Computed values

Calculations on the reaction OH* + iPrOH → OiPr* + H2O (iPrOH = isopropanol) on a-HfO2 (6.7 OH/nm²) (1.19 nm² periodic slab model) with r2SCAN+rVV10 (remark: not checked against measurements; one patch of a glass that a learned potential made) yield a reaction energy (from the separated reactants to the adsorbed products) of -1.10 eV, a reaction energy (from the separated reactants to the separated products) of -0.10 eV and a desorption energy of the gaseous product of 1.00 eV. With RPBE//r2SCAN+rVV10, we obtain for the etch step *RuO3 + *Cl → RuO3Cl(g) (the Ru is an adatom, and takes Cl from the terrace) on Ru(0001) + 1.0 Cl nm⁻² (terrace) (in-plane supercell area: 1.01 nm2) (remark: not checked against measurements; a structure isn't fully relaxed; its electronic state is in doubt) a reaction energy (to the adsorbed products, before desorption) of 0.70 eV. Calculations on the reaction WO2Cl2* + B* → WO2Cl* + BCl* on the W(110) surface with RPBE//rev-vdW-DF2 (remark: this method puts whole depositions too far uphill; a pose with a barely broken bond is lower) yield a reaction energy (each species adsorbed separately) of -0.49 eV. With rev-vdW-DF2, we obtain for the reaction EtCpH* → (EtCp)* + H* on Si-terminated NiSi2(111) (EtCpH: 1-ethylcyclopentadiene) (remark: not checked against measurements) a reaction energy (each species adsorbed separately) of 0.22 eV. With optB88-vdW//rev-vdW-DF2, we obtain for the reaction CH3CHCH2* → CH2CHCH2* + H* on Si-terminated CoSi2(111) (remark: not checked against measurements) a reaction energy (each species adsorbed separately) of -0.05 eV. Calculations on the reaction P-O + H2 → P-H + H-O of one molecule with one P-O bond in phosphosilicate glass (PSG) with P:Si = 1:8 (Si32P4O74 model) (one reaction site chosen for a low transition state: 1.55 Å bond, attacked P 4-fold coordinated by O, leaving O linked to 1 P and 1 Si at 147° from the bond) with PBE0-D3(BJ) on r2SCAN+rVV10 geometries (remark: the same calculation in r2SCAN+rVV10 missed its lab check on reaction energies; the glass is a bond-switching model) yield a reaction energy (from the free gas and the empty glass, negative if favourable) of 0.60 eV. Calculations on CH3OH(a) → CH3O(a) + H(a) on TiN(100)-N/Ti with optB88-vdW//rev-vdW-DF2 (remark: not checked against measurements) yield a reaction energy (each species adsorbed separately) of -0.35 eV. Calculations on the splitting of surface-bound MoO((CH3)3CN) into surface-bound MoO and (CH3)3CN fragments on the (111) face of molybdenum with rev-vdW-DF2 (remark: this method puts whole depositions too far uphill) yield a reaction energy (each species adsorbed separately) of 0.72 eV.